interstitial O near the SiO2/Si0.75Ge0.25(001) interface, with the Si0.75Ge0.25 strained to Si, 0.1 Å into the Si0.75Ge0.25 from interface 1, bonded to 2 Si at charge 0, bonded to 2 Si at charge -2 by TASK (remark: one site in one model; a metastable level in HSE06; its rebonding leaves an atom further out short of a bond; the same calculation in HSE06 missed its lab check) → transition level above valence band of Si0.75Ge0.25 (-1/-2) 0.66 eV
Au on Si's site near the interface of pseudomorphic Si0.75Ge0.25 on Si(001), 2.1 Å into the Si0.75Ge0.25 from interface 1, at a site bonded to 4 Si by HISS (remark: one site in one model) → transition level above valence band of Si0.75Ge0.25 (+1/0) 0.15 eV, transition level above valence band of Si0.75Ge0.25 (0/-1) 0.49 eV, transition level above valence band of Si0.75Ge0.25 (-1/-2) 1.11 eV
B substituting for Si, plus added H, near the interface of the HfO2/SiO2 stack on Si0.75Ge0.25(001) strained to Si, 7.3 Å into the Si0.75Ge0.25 from interface 1, the upper (001) face of Si0.75Ge0.25 against SiO2 by HSE06 (remark: one site in one model; one charge is only metastable; this method missed its lab check) → transition level above valence band of Si0.75Ge0.25 (0/-1) 1.17 eV